{"formula": "bare Cu(111)", "case": "reaction Ru(chd)(CO)3 → Ru(chd)(CO)2* + CO* (Ru(chd)(CO)3 = tricarbonyl(1,3-cyclohexadiene)ruthenium) at a full inhibitor layer of acetylacetone (enol) (bound by Hacac → C5H7O2* + ½ H2; 2.7 per nm²), less one molecule per cell,, 1.48 nm² cell, gas at 10 Pa", "xc": "transition-state theory on rev-vdW-DF2//r²SCAN+rVV10", "remark": "not checked against measurements; the inhibitors move aside, over an unknown barrier; the product can fall back, so it assumes a further step that takes 1 s; with estimated vibrations", "log10 of the net rate per site in s⁻¹, ignoring competing reactions (150 °C)": -2.3, "log10 of the net rate per site in s⁻¹, ignoring competing reactions (250 °C)": -4.6, "log10 of the net rate per site in s⁻¹, ignoring competing reactions (350 °C)": -6.1}
{"formula": "clean (100) surface of TiN", "case": "reaction [C6H5N]H* + InCp → [C6H5N]In* + CpH (InCp = (cyclopentadienyl)indium) at a full inhibitor layer of aniline (bound by aniline → C6H6N* + ½ H2; 4.5 per nm²), less one molecule per cell,, 1.78 nm² cell, gas at 10 Pa", "xc": "transition-state theory on rev-vdW-DF2//r²SCAN+rVV10", "remark": "not checked against measurements; with estimated vibrations", "log10 of the reverse rate constant in s⁻¹ (250 °C)": 5.9, "Arrhenius activation energy of desorption of the gaseous product (250 °C) [eV]": 0.53, "log10 of the rate constant of desorption of the gaseous product in s⁻¹ (250 °C)": 11.6, "log10 of the reaction probability per collision (250 °C)": -14.0}
{"formula": "non-crystalline SiO2 with 4.1 surface OH groups per square nanometer", "case": "reaction O-H* + Mo(MeCp)(CO)2(NO) → O-Mo(CO)2(NO)* + MeCpH (Mo(MeCp)(CO)2(NO) = dicarbonyl(methylcyclopentadienyl)(nitrosyl)molybdenum) at a full inhibitor layer of bis(dimethylamino)dimethylsilane (bound by SiMe2(NMe2)2 + H* → SiC4H12N* + C2H7N; 2.1 per nm²), 1.45 nm² cell, gas at 10 Pa", "xc": "transition-state theory on ωB97M-V//r²SCAN+rVV10", "remark": "not checked against measurements; from a constrained structure, not a true saddle; one patch of a glass that a learned potential made; the slab has a lower form; with estimated vibrations", "Arrhenius activation energy of the reaction from the adsorbed state (250 °C) [eV]": 1.77, "log10 of the rate constant of the reaction from the adsorbed state in s⁻¹ (250 °C)": -4.2, "log10 of the reverse rate constant in s⁻¹ (250 °C)": 3.6, "log10 of the reaction probability per collision (250 °C)": -15.0}
{"formula": "non-crystalline HfO2 with 6.7 surface OH groups per square nanometer", "case": "H2O adsorbed on a full inhibitor layer of ethanethiol (bound by EtSH + OH* → C2H5S* + H2O; 3.3 per nm²), 1.19 nm² cell, gas at 10 Pa", "xc": "transition-state theory on HSE06-D3(BJ)//r²SCAN+rVV10", "remark": "r2SCAN+rVV10 missed its lab check on layers' densities and losses; one patch of a glass that a learned potential made; the reference surface relaxed to a lower form", "log10 of the equilibrium fractional coverage by the intact molecule, ignoring reactions (250 °C)": -6.5}
{"formula": "a-Si2N2O with NH2, OH and NH surface densities of 1.7, 3.4 and 3.4 nm⁻²", "case": "reaction N-H* + Hf(NMe2)4 → N-Hf(NMe2)3* + HNMe2 (Hf(NMe2)4 = tetrakis(dimethylamido)hafnium) at a full inhibitor layer of (dimethylamino)trimethylsilane (bound by SiMe3(NMe2) + H* → SiC3H9* + C2H7N; 2.5 per nm²), 1.18 nm² cell", "xc": "r²SCAN+rVV10", "remark": "one patch of a glass that a learned potential made; the slab has a lower form", "reacting H-N distance at the transition state (shorter of two) [Å]": 1.13, "reacting H-N distance at the transition state (longer of two) [Å]": 1.54, "reacting Hf-N distance at the transition state (shorter of two) [Å]": 2.25, "reacting Hf-N distance at the transition state (longer of two) [Å]": 3.07}
{"formula": "bare W(110)", "case": "tetrakis(dimethylamido)hafnium adsorbed on a full inhibitor layer of (dimethylamino)dimethyl(3,3,3-trifluoropropyl)silane (bound by SiMe2(C2H4CF3)(NMe2) → SiC6H13NF3* + CH3*; 1.3 per nm²), 1.48 nm² cell", "xc": "transition-state theory on optB88-vdW//r²SCAN+rVV10", "remark": "not checked against measurements; the inhibitors move aside, over an unknown barrier; with estimated vibrations", "Arrhenius activation energy of molecular desorption (250 °C) [eV]": 1.27, "log10 of the rate constant of molecular desorption in s⁻¹ (150 °C)": 3.9, "log10 of the rate constant of molecular desorption in s⁻¹ (250 °C)": 6.9, "log10 of the rate constant of molecular desorption in s⁻¹ (350 °C)": 8.8}
{"formula": "bare Ru(0001)", "case": "reaction [C4H9S]* + Ru(acac)2(CO)2 → [C4H9S]Ru(acac)2(CO)* + CO (Ru(acac)2(CO)2 = bis(acetylacetonato)dicarbonylruthenium) at a full inhibitor layer of butanethiol (bound by BuSH → C4H9S* + ½ H2; 5.7 per nm²), less one molecule per cell,, 1.57 nm² cell, gas at 10 Pa", "xc": "transition-state theory on r²SCAN+rVV10", "remark": "not checked against measurements; from a constrained structure, not a true saddle; the final products' energy is unknown; with estimated vibrations", "log10 of the net rate per site in s⁻¹, ignoring competing reactions (150 °C)": -50.2, "log10 of the net rate per site in s⁻¹, ignoring competing reactions (250 °C)": -41.3, "log10 of the net rate per site in s⁻¹, ignoring competing reactions (350 °C)": -35.2}
{"formula": "non-crystalline TiO2 with 4.1 surface OH groups per square nanometer", "case": "reaction [C5H7O2]* + TiCl4 → Cl* + [C5H7O2]TiCl3* at a full inhibitor layer of acetylacetone (enol) (bound by Hacac + OH* → C5H7O2* + H2O; 2.0 per nm²), less one molecule per cell,, 1.46 nm² cell, gas at 10 Pa", "xc": "transition-state theory on ωB97M-V//r²SCAN+rVV10", "remark": "not checked against measurements; from a constrained structure, not a true saddle; one patch of a glass that a learned potential made; with estimated vibrations", "log10 of the rate constant of the reaction from the adsorbed state in s⁻¹ (250 °C)": 6.5}
{"formula": "disordered RuO2 layer on Ru(0001), with 3.8 OH per nm² (a model of ruthenium's native oxide)", "case": "reaction Mo(NMe2)4 → C8H23MoN4* + H* (by C-H scission; Mo(NMe2)4 = tetrakis(dimethylamido)molybdenum), 1.57 nm² cell", "xc": "optB88-vdW//r²SCAN+rVV10", "remark": "r2SCAN+rVV10 missed its lab check on barriers; its electronic state is in doubt; one patch of a glass that a learned potential made", "transition-state energy (relative to the separated reactants) [eV]": -2.60}
{"formula": "pristine W-terminated WC(0001) surface", "case": "reaction Ru(dmbd)(CO)3 → C9H9O3Ru* + H* (by C-H scission; Ru(dmbd)(CO)3 = tricarbonyl(2,3-dimethylbutadiene)ruthenium), 0.88 nm² cell, gas at 10 Pa", "xc": "transition-state theory on r²SCAN+rVV10", "remark": "this method missed its lab check on sticking probabilities; a lower path may exist; crowded by its periodic images; with estimated vibrations", "log10 of the net rate per site in s⁻¹, ignoring competing reactions (150 °C)": 4.1, "log10 of the net rate per site in s⁻¹, ignoring competing reactions (250 °C)": 4.1, "log10 of the net rate per site in s⁻¹, ignoring competing reactions (350 °C)": 4.1, "log10 of the net rate per site in s⁻¹, ignoring competing reactions (450 °C)": 4.1}
{"formula": "amorphous WO3 with 4.1 OH per nm² (a model of tungsten's native oxide)", "case": "reaction C5H13O2Si* + H* → C3H8 + C2H6O2Si* at a full inhibitor layer of trimethoxy(propyl)silane (bound by Si(nPr)(OMe)3 + H* → SiC5H13O2* + CH4O; 2.0 per nm²), 1.46 nm² cell", "xc": "r²SCAN+rVV10", "remark": "one patch of a glass that a learned potential made", "H-C distance at the transition state (a bond that the reaction forms) [Å]": 1.23, "Si-C distance at the transition state (a bond that the reaction breaks) [Å]": 2.04, "O-H distance at the transition state (a bond that the reaction breaks) [Å]": 1.52, "lower bound on the transition state's imaginary frequency [cm-1]": 698}
{"formula": "bare Rh(111)", "case": "reaction Ru(EtCp)2 → C14H17Ru* + H* (by C-H scission; Ru(EtCp)2 = bis(ethylcyclopentadienyl)ruthenium) at a full inhibitor layer of aniline (bound by aniline → C6H6N* + ½ H2; 3.0 per nm²), 0.99 nm² cell", "xc": "r²SCAN+rVV10", "remark": "r2SCAN+rVV10's magnetism here may be an artefact", "reacting C-H distance at the transition state [Å]": 1.66, "reacting H-Rh distance at the transition state [Å]": 1.70, "reacting C-Rh distance at the transition state [Å]": 2.09}
{"formula": "hydrogen-passivated Si0.5Ge0.5(100)-(2×1) surface with a single H on every dimer atom", "case": "reaction RuCp2 → Ru(C5H5)* + C5H5* (RuCp2 = bis(cyclopentadienyl)ruthenium), 1.22 nm² cell", "xc": "r²SCAN+rVV10", "remark": "this method missed its lab check on barriers; a lower path may exist; one random arrangement of the alloy; other bonds change too; the saddle covers only part of the step", "activation barrier (from the adsorbed state) [eV]": 3.05, "transition-state energy (relative to the separated reactants) [eV]": 2.47}
{"formula": "non-crystalline Si3N4 with 4.3 surface NH2 and 4.3 surface NH per square nanometer", "case": "reaction N-H* + Mn(EtCp)2 → N-Mn(EtCp)* + EtCpH (Mn(EtCp)2 = bis(ethylcyclopentadienyl)manganese), 1.16 nm² cell", "xc": "r²SCAN+rVV10", "remark": "one patch of a glass that a learned potential made; the slab has a lower form", "Bader charge of the reacting N atom at the transition state [e]": -1.70, "Bader charge of the reacting H atom at the transition state [e]": 0.37, "Bader charge of the reacting Mn atom at the transition state [e]": 1.35}
{"formula": "(110) face of silicon in which every outermost atom carries one hydrogen atom", "case": "reaction Si3H8 → SiH2(SiH3)* + SiH3* (opening one of the surface's Si-Si bonds), 1.25 nm² cell, gas at 10 Pa", "xc": "transition-state theory on r²SCAN+rVV10", "remark": "this method missed its lab check on sticking probabilities; with estimated vibrations", "log10 of the prefactor of the reaction from the adsorbed state in s⁻¹ (250 °C)": 11.7, "log10 of the rate constant of the reaction from the adsorbed state in s⁻¹ (250 °C)": -17.5}
{"formula": "a-Al2O3 with 7.2 F/nm²", "case": "MoCl5 adsorbed, 1.11 nm² cell", "xc": "transition-state theory on HSE06-D3(BJ)//r²SCAN+rVV10", "remark": "not checked against measurements; includes a rearrangement of the surface; one patch of a glass that a learned potential made; the adsorbed molecule has a nearly broken bond; the slab has a lower form", "Arrhenius activation energy of molecular desorption (250 °C) [eV]": 1.69, "log10 of the rate constant of molecular desorption in s⁻¹ (150 °C)": -2.4, "log10 of the rate constant of molecular desorption in s⁻¹ (250 °C)": 1.5, "log10 of the rate constant of molecular desorption in s⁻¹ (350 °C)": 4.1, "log10 of the rate constant of molecular desorption in s⁻¹ (450 °C)": 5.9}